Within LAK, tetragonal potassium copper vanadium nitride KCuVN₂ (P4̄m2) is found to have a magnetization M of 0.20 μ_B/atom.